{"compound": "one H₂S molecule on free-standing nanoporous graphene (one C6 ring removed, 6 pore-edge C atoms replaced by O)", "system": "at the transition state for passing through", "method": "r2SCAN+rVV10", "longest S-H bond length in the molecule [Å]": 1.320, "aperture widening (avg. in-plane shift of nearest atoms away from guest) [Å]": 0.05, "largest shift in position of a sheet atom [Å]": 0.08, "energy cost of deforming the sheet [eV]": 0.11, "total magnetic moment [Bohr magnetons]": 0.00}
{"compound": "[BiCl₄(H₂O)₂]- (solvent: water)", "system": "octahedral, singlet", "method": "ωB97M-V/SMD//B3LYP-D4 with no outer waters", "intrinsic atomic orbital (IAO) charge of the Bi atom [e]": 1.38, "average IAO charge per Cl ligand [e]": -0.64, "mean IAO charge of the aqua ligands [e]": 0.09, "net atomic charge of the most positive H from IAO population analysis [e]": 0.425}
{"compound": "MoOCl₂ on Si-terminated hexagonal MoSi₂(101̄1)", "method": "RPBE//rev-vdW-DF2", "remark": "the same calculation in rev-vdW-DF2 missed its lab check", "E_ads (negative if bound) [eV]": -2.69, "ΔE_form (ref. Mo(s), HCl(g), H₂O(g), H₂(g)) [eV]": -2.11}
{"compound": "Cl substituting for Ni at the NiAl(110)/Ta-terminated WC-type TaN(0001) coincidence interface", "system": "substituting on the most open Ni site, one solute atom per 1.51 nm², matched at 13:20 surface cells, rotated by 16.1°, TaN strained by 1.5% and -0.6%", "method": "r²SCAN", "remark": "not checked against measurements; an idealized interface, with no sites tried inside the TaN", "solute binding energy relative to a substitutional site in bulk NiAl, negative if bound [eV]": -1.42}
{"compound": "amorphous InGaZnO_x (In/Ga/Zn molar ratio 1/1/2)", "system": "O atom (bonded to 2 Ga and 1 Zn; to 1 In, 1 Ga and 2 Zn without the defect; 1.58 Å from the defect) at an O vacancy (charge +2; the missing O was bonded to 2 Ga and 1 Zn; nearest metals Ga at 1.7 Å, Zn at 1.9 Å, Ga at 1.9 Å, Zn at 3.3 Å and In at 3.3 Å)", "method": "HSE06 on r2SCAN geometries", "remark": "such values missed their lab check; a learned potential made the glass; the structure isn't a minimum in HSE06; includes a lasting rearrangement of the glass", "¹⁷O quadrupole coupling constant (C_Q) [MHz]": 4.79}
{"compound": "single Rh atom adsorbed on the bare (001) surface of W₂N in the tetragonal β-Mo₂N structure", "method": "rev-vdW-DF2", "remark": "the same calculation in r2SCAN+rVV10 missed its lab check on metal adatoms; the surface is metastable, as it has a lower form", "energy change on adsorbing an isolated atom on the surface (negative if bound) [eV]": -6.084}
{"compound": "one Rh atom on free-standing graphene with a divacancy rebuilt as three pentagons and three heptagons", "method": "rev-vdW-DF2 on r2SCAN+rVV10 geometries", "remark": "the same calculation in r2SCAN+rVV10 missed its lab check", "depth of the deepest binding site below the free-atom energy (positive if bound) [eV]": 3.17, "energy at the top of the pass-through barrier, relative to the atom far from the sheet [eV]": 0.15, "ΔE_min (ref. adatom on pristine sheet) [eV]": -1.40, "energy relative to an adatom on the pristine sheet at the transition state for passing through [eV]": 1.92}
{"compound": "bare W(110)", "system": "full inhibitor layer of acetylacetone (enol) (bound by Hacac → C5H7O2* + ½ H2), 1.48 nm² cell, 2.7 molecules per nm²", "method": "rev-vdW-DF2//r2SCAN+rVV10", "remark": "r2SCAN+rVV10 missed its lab check on layers' densities and losses; this form may be reached only by further steps", "average reaction energy per molecule [eV]": -2.88, "ΔEr of re-attaching the weakest-held molecule [eV]": -2.56}
{"compound": "F-substituted α-MoO₃(010) (initially bare, 3.1 O replaced per nm², 2 F per replaced O)", "system": "reaction O(surface) + F2(g) → 2 F(surface) + 1/2 O2(g), 1.29 nm² cell", "method": "rev-vdW-DF2//r2SCAN+rVV10", "remark": "not checked against measurements; a rebuilt layer, which a real surface needn't reach; the slab may be too thin", "ΔEr averaged over coverage from 0 to this value [eV]": -3.30}
{"compound": "sinoite (disilicon dinitride oxide)", "system": "Hᵢ defect, net spin 0 μB at charge +1 and 1 μB at charge 0", "method": "HISS + one-dimensional multiphonon theory with HSE06 coupling", "remark": "a lower electronic state was found; one charge is never the lowest (negative U); the carrier changes its orbital on the way; one vibration describes it poorly; such values missed their lab check badly, and real capture can be far faster", "direct MPE hole capture cross section at room temperature (initial charge 0) [cm²]": 8.1e-16}
{"compound": "a shorted capacitor of wurtzite Al0.67Sc0.33N (0001) between Ta(110) electrodes", "system": "8 cation planes thick, ordered alloy with zigzag chains of the rarer cation, bcc Ta strained to fit the film, single domain, planes counted from the interface that the polarization points away from", "method": "r2SCAN+rVV10", "remark": "not checked against measurements; the electrode is strained by up to 5.2%; an interface reacted", "out-of-plane polar off-centering of cations relative to anions in cation plane 1 [Å]": 1.03, "out-of-plane polar off-centering of cations relative to anions in cation plane 2 [Å]": 0.50, "out-of-plane polar off-centering of cations relative to anions in cation plane 3 [Å]": 0.51, "out-of-plane polar off-centering of cations relative to anions in cation plane 4 [Å]": 0.51, "out-of-plane polar off-centering of cations relative to anions in cation plane 5 [Å]": 0.51, "out-of-plane polar off-centering of cations relative to anions in cation plane 6 [Å]": 0.51}
{"compound": "Ga-Zn-O in the amorphous phase (Ga:Zn at. ratio 1:1)", "system": "Zn atom (bonded to 4 O; 3.64 Å from the defect) at an O vacancy holding two H (charge +2; as one H on metal and a hydroxyl; the missing O was bonded to 2 Ga and 1 Zn; nearest metals Ga at 1.7 Å, Ga at 2.1 Å, Zn at 2.2 Å, Zn at 3.3 Å and Zn at 3.5 Å)", "method": "r²SCAN", "remark": "such values missed their lab check; a learned potential made the glass", "⁶⁷Zn quadrupolar coupling constant C_Q [MHz]": 22.4, "ηQ": 0.67}